Computed values

compound & space group & method & calculated band gap Eg [eV] \\
\hline
Cd4SeTe3 & Pmm2 & HSE06@PBE & 1.27 \\